Simulation summary

According to DFT (LDA), Se3 Sn3 Te5 Zr1 [No. 1] has a volume per atom of 28.1 Å^3/atom.